SiO<sub>2</sub>/Si(001) interface, Si atom (bonded to 3 O at 1.63 to 1.65 Å and 1 B at 2.02 Å; bonded to the added B; 0.3 Å into the Si from the interface) at a Si dangling bond (backed by three Si, a model of the Pb1 centre) with B in place of the Si (charge -1; spin moment 1 μB; 1.0 Å into the Si from the interface) in a stack
functional: HSE06 ΔSCF
remark: atoms' shifts narrowly missed their lab check; one small model of the interface; the mean of any spin-split line; the frozen core made Si's shifts 12% too large in test molecules
ΔE<sub>B</sub>(Si 2p) relative to the same atom in the defect-free system: -0.93 eV